Calculated properties

rutile SnO2, Hg incorporated on the Sn sublattice, net spin moment: 1 μB for charge -1, 0 μB for charge -2 by r²SCAN → total mass-weighted distortion ΔQ (-1/-2) 1.44 amu^½ Å, ΔR_max between charge states -1 and -2 0.09 Å
(101) surface of α-cristobalite SiO2 with 4.9 Q³ silanols/nm², band of the Si-O stretch of OH bonded to Si (mixed with the motion of the slab's own bonds; 4 modes per cell) at the reacting site after the step B-O-H* + HfCl4 → B-O-HfCl3* + HCl (earlier: BCl3 binds at O-H and loses Cl as HCl, then H2O replaces the grafted group's Cl with OH, releasing HCl (twice)), in-plane cell area of 1.6 nm² by GGA-PBEsol (remark: not checked against measurements; the product may have lower forms; rough, from few k-points) → integrated IR absorption intensity per cell, summed over both in-plane polarisations 330 km/mol
additional Br atom in a-W2N, averaged over structural models, ZPE neglected by PBEsol on rescaled r²SCAN geometries (remark: not checked against measurements; a site's energy may be too low, if the glass itself settled; the glass itself settled at a saddle, which makes this unsure; a most stable site has a host atom moved to another place, and a lower one may have been missed; an unconverged hop may be higher; leaves out a cell with no converged saddle; for H in metallic glasses such barriers are mostly above the measured ones; a learned potential made the glass) → diffusion activation energy 4.22 eV
monoclinic HfO2, S–Ba complex (S_O–Ba_Hf), charge +4, at a 3-fold site of O, C1 symmetry, atom: the defect's S, with 3 O, 3 Hf and 1 Ba as neighbours by r²SCAN → on-site force constant along the stiffest axis (all other atoms fixed) 51.1 eV/Å², second-largest eigenvalue of the single-atom Hessian (all other atoms frozen) 44.6 eV/Å², on-site force constant along the softest direction (all other atoms fixed) 36.8 eV/Å²
InGaZnO4 (space group P2/m, #10), vacancy–Al complex (V_In–Al_Zn), ordered cation arrangement, at the In site with 6 O nearest neighbours, mean distance 2.19 Å, net magnetization 1 μB in charge state -1 and 0 μB in charge state -2 by DD-r²SCAN (remark: such values missed their lab check) → relaxation energy in charge state -1, from the equilibrium geometry of charge state -2 1.18 eV, S (q = -1, from the q = -2 geometry) 37, effective vibrational energy ħΩ of the charge -1 state along the -1/-2 configuration coordinate 28 meV, relaxation energy in charge state -2, from the equilibrium geometry of charge state -1 1.30 eV, S (q = -2, from the q = -1 geometry) 35, effective vibrational energy ħΩ of the charge -2 state along the -1/-2 configuration coordinate 33 meV
gas-phase dissociative electron attachment e⁻ + Y(NH2)(NMe2)2 → Y(NMe2)2 + NH2⁻ by ωB97M-V//ωB97X-D3(BJ) (remark: not checked against measurements) → 0 K thermochemical threshold energy 3.55 eV
hydroxyl-terminated α-Al2O3(0001) at a bridging OH coverage of 15.3 nm⁻², Ga atom (bonded to 3 N, and to O of the surface) of intact adsorbed Ga(NMe2)3, adsorption density 0.73 nm⁻² by PBEsol ΔSCF on r²SCAN+rVV10 geometries (remark: its lab check passed, but had no case like this; its calibration, in a metal, may not carry over) → Ga 2p3/2 core ionization energy (relative to the vacuum level of the surface with no adsorbate, calibrated using one experimental peak) 1121.41 eV
reaction HfCpCl* → Hf(Cp)* + Cl* on Si-terminated HfSi(210) (axes b < c < a) by optB88-vdW//rev-vdW-DF2 (remark: the same calculation in rev-vdW-DF2 missed its lab check) → activation energy from the adsorbed reactant 1.23 eV
2H-WS2, Cl incorporated on the S sublattice, net spin moment: 0 μB for charge +1, 1 μB for charge 0 by HISS (remark: such values missed their lab check) → 0 K emission peak width (FWHM) for capture of a VBM hole by the 0 charge state 0.23 eV
initially bare Si(111), with adatoms and rest atoms (2×2), after adsorbing 2.6 F per nm², 1.53 nm² cell by RPBE//r²SCAN+rVV10 (remark: a rebuilt layer, which a real surface needn't reach; r2SCAN+rVV10 missed its lab check on level shifts) → vacuum level offset between the modified and unmodified surfaces (modified minus unmodified), referenced to the bulk-like region of the slab 0.41 eV
4H-SiC, N–Al complex (N_C–Al_Si), lowest-energy structure taken separately for each charge by DD-r²SCAN (remark: not checked against measurements) → P_min (q = 0), lowest principal value of the elastic dipole tensor P_ij (P > 0 for expansion) -0.4 eV, median of the three elastic dipole tensor eigenvalues for the defect with charge 0 (positive when the crystal tends to expand) 0.8 eV, largest principal value of the elastic dipole tensor in charge state 0 (positive for lattice expansion) 1.5 eV
pristine VN(100), recoil ejection of V from the surface, PKA: V with 5 V–N bonds to the surface, depth from topmost atom: 0.33 Å, E_PKA = 8.125 eV, direction: outward normal, cell: 0.67 nm², temperature: 0 K, one trajectory by r²SCAN molecular dynamics → upward displacement of the V atom at 110.62 fs 3.54 Å, upward displacement of the V atom at 141.49 fs 4.00 Å
adsorbate-free W(110), surface W atom (bonded to 10 W, and to N and C of the adsorbate; 0.1 Å above the adsorbate-free surface's top heavy atom) beside reacted SiH2(NEt2)2 (split into C8H21N2Si (on W) and H (on W)), adsorption density 0.67 nm⁻² by r²SCAN on r²SCAN+rVV10 geometries (remark: other products may be lower) → ground-state Bader charge of W 0.38 e, Bader atomic charge q(W) in the core-hole final state, hole charge counted -0.22 e
O vacancy near the interface of an amorphous Al2O3 layer on a WSe2 monolayer, within a-Al2O3, 2.1 Å beyond interface 2, first shell of 3 Al by TASK (remark: one site in one model; not converged with the cell's size; a lower structure may be missing; the same calculation in HSE06 missed its lab check) → effective correlation energy U_eff at charge state +1 -0.94 eV
surface reaction CH2_ads → CH_ads + H_ads on single-crystal Rh(100) by optB88-vdW//rev-vdW-DF2 (remark: the same calculation in rev-vdW-DF2 missed its lab check) → activation energy from the adsorbed reactant 0.05 eV
adsorbate-free Al(111), C atom (in C11H10Co2O5; bonded to H, C and 2 Co) of the adsorbed product of the step CCTBA → CO* + C11H10Co2O5* (CCTBA dissociates at its Co-C bond), adsorption density 0.91 nm⁻² by r²SCAN ΔSCF on r²SCAN+rVV10 geometries (remark: its lab check passed, but had no case like this; the product may have lower forms; a charge-transfer final state, so the main line may lie higher) → E_B(C 1s) (E_F = 0, calibrated to one experimental line) 284.23 eV
amorphous 1:3:2 indium-gallium-zinc oxide, Zn atom (bonded to 4 O; 3.70 Å from the defect) at interstitial H (charge -1; as H on metal; nearest metals Zn at 1.6 Å, Ga at 1.9 Å, Ga at 2.7 Å, Zn at 2.7 Å and Zn at 3.6 Å) by LAK on r²SCAN geometries (remark: such values missed their lab check; a learned potential made the glass; usually not the lowest form at this charge) → ⁶⁷Zn quadrupole coupling C_Q (eQV_zz/h) -14.4 MHz
the reaction HCHO* → HCO* + H* on Mo(110) precovered with 1.7 C6H6 per nm², 1.75 nm² cell by harmonic transition-state theory on RPBE//rev-vdW-DF2 → lg(k_fwd/s⁻¹) at 200 °C 10.0, lg(k_fwd/s⁻¹) at 300 °C 10.6, lg(k_fwd/s⁻¹) at 400 °C 11.0, 300 °C reverse rate constant per site at unit coverages, log10(k/s⁻¹) 6.0
RhSi (space group P213), interstitial C next to a vacancy of Rh, in a hole beside the vacant site by PBEsol + defect scattering theory (remark: not checked against measurements; only the initial slope, as a whole at.% may add far less) → dilute-limit defect resistivity per at.% 616 μΩ cm per at.%
β-Ga2O3 (space group C2/m), Re on Ga's site, charge +2, spin 1, on the Ga site with 6 O at a mean 2.00 Å, about C1 symmetry, nucleus: Ga with 6 O at 1.90 to 2.18 Å, 3.14 Å from the atom with the most spin by PBEsol on HSE06 geometries (remark: the isotropic part lacks core polarization) → ⁶⁹Ga isotropic hyperfine coupling 96.0 MHz, axial hyperfine coupling constant b of ⁶⁹Ga (with A∥ = a + 2b) 2.27 MHz
H_O-doped cubic SrTiO3 (Pm-3m) at 2.08% O-site occupancy (1.0×10^21 cm^-3), periodic dopants in charge state q = 0, undoped lattice parameters from r2SCAN, w/o SOC by HSE06 on r²SCAN geometries (remark: this method missed its lab check) → calculated Δ(E_C − E_V) on doping for the host-like band edges 0.124 eV
AlH3(N(CH3)3)* on Al/Ir-terminated IrAl(110) precovered with 2.9 PF3 nm⁻², in-plane cell area 1.02 nm² by optB88-vdW//rev-vdW-DF2 (remark: the same calculation in rev-vdW-DF2 missed its lab check on clean surfaces; a bond is so stretched that an adsorbate may be little more than its pieces; it may split as it lands) → E_ad (negative = bound) -3.20 eV, weakening of adsorption relative to the clean surface (positive if weaker) 0.29 eV
RuSi (space group Pm-3m, #221), vacancy-mediated migration of Sn, substitutional on the Si site, paired with V_Si by r²SCAN (remark: not checked against measurements) → solute–vacancy binding energy (positive = attractive) 0.34 eV
h-BN-like Al0.75Sc0.25N with 6.25% Si and 2.08% compensating vacancies on the cation sublattice, constrained to be planar, film constrained in plane to the (0001) net of the wurtzite phase, equibiaxial strain -1%, alloy modeled by one Al32Sc12Si3N48 SQS by r²SCAN+rVV10 (remark: not checked against measurements) → relative energy (wurtzite film = 0) 348.5 meV per formula unit